DFT results

Compound & Symmetry & Method & Shear modulus [GPa] & E-modulus [GPa] \\
\hline
InGa2Te3 & C2/m & r²SCAN+rVV10 & 11 & 29 \\